Crystal  Symmetry  System  Theory  Remark  ³³S A-tensor eigenvalue with the smallest absolute value [MHz]  Intermediate-magnitude principal value of the ³³S hyperfine tensor [MHz]  ³³S A-tensor eigenvalue with the largest absolute value [MHz]
wurtzite AlN  P6_3mc  S–Zr defect pair (SN–ZrAl), charge +1, spin 1/2, about Cs symmetry, nucleus: S with 3 Al at 2.20 Å and 1 Zr at 2.44 Å, part of the defect, 2.44 Å from the atom with the most spin  HSE  the isotropic part lacks core polarization  -8.92  -10.5  -12.2